Simulation summary

Compound; Space group; Functional; Result
Th2ScAgSe6; P21/c; r2SCAN+D4; "calculated density 7.32 g/cc; formation energy with respect to competing phases 16 meV atom⁻¹"
LaMnFeP2; I-4m2; r2SCAN; net spin moment 0.0 Bohr magnetons per atom